Simulation summary

r2SCAN predicts that interstitial F in a non-crystalline In-Ga-Zn mixed oxide (In:Ga:Zn = 1:4:1 by moles of metal) (site where it relaxes to a fluoride ion in charge state -1, F coordinated to two Ga atoms at 1.84 and 2.19 Å, EF at the CBM, relative to ½F2) (remark: a learned potential made the glass; not checked against measurements; one site in one model; includes a lasting rearrangement of the glass) has an energy required to form the defect in charge state -1 of -3.42 eV. HSE06 (relaxed in HSE06) predicts that interstitial O in amorphous Ga-Zn oxide (Ga:Zn = 5:1) (at a site where it rests at charge 0 as a peroxide ion, with O bonded to Ga at 2.00 Å, Zn at 2.32 Å, and O bonded to Ga at 1.89 Å, Ga at 1.93 Å, Fermi level at the conduction band minimum, against ½O2) (remark: a learned potential made the glass; not checked against measurements, and a related check on crystals missed; one site in one model) has an energy required to form the defect in charge state -1 of -0.54 eV and an energy required to form the defect in charge state -2 of -2.60 eV. HSE06 predicts that extra F atom at an interstitial site near the amorphous HfO2/amorphous InGa3Zn2O8 interface (z = 5.4 Å into a-InGa3Zn2O8 (z = 0 at interface 1), nearest bonded atoms 1 Ga at q = +1 and 2 Zn at q = -1, εF = ε_VBM of a-InGa3Zn2O8, μ set by molecular F2) (remark: one site in one model; not checked against measurements) has a formation energy of the 0 charge state of -0.44 eV and a formation energy of the -1 charge state of 0.33 eV. HISS gives F interstitial defect in a low-density amorphous InGaZnO4 network (4.75 g cm⁻³) (site where it relaxes to a fluoride ion in charge state -1, F coordinated to two In atoms at 2.14 and 2.22 Å, EF at the CBM, relative to ½F2) (remark: a learned potential made the glass; not checked against measurements; one site in one model) an energy required to form the defect in charge state -1 of -3.70 eV.